formula & system & functional & remark & electron-impact ionization rate coefficient (Maxwellian electrons, kT = 2 eV) [m³/s] & electron-impact ionization rate coefficient (Maxwellian electrons, kT = 3 eV) [m³/s] & electron-impact ionization rate coefficient (Maxwellian electrons, kT = 5 eV) [m³/s] & electron-impact ionization rate coefficient (Maxwellian electrons, kT = 10 eV) [m³/s] \\
\hline
gaseous Se(OMe)2 & name: dimethoxoselenium & binary-encounter-Bethe (BEB) theory on Hartree-Fock orbitals with an ωB97M-V threshold & not checked against measurements & 3.8e-16 & 2.6e-15 & 1.5e-14 & 7.9e-14 \\
gaseous MoCl2(OEt) & name: dichloro(ethoxo)molybdenum & binary-encounter-Bethe (BEB) theory on Hartree-Fock orbitals with an ωB97M-V threshold & not checked against measurements; Hartree-Fock's electronic state may differ from DFT's & 3e-16 & 2.7e-15 & 1.9e-14 & 1.1e-13 \\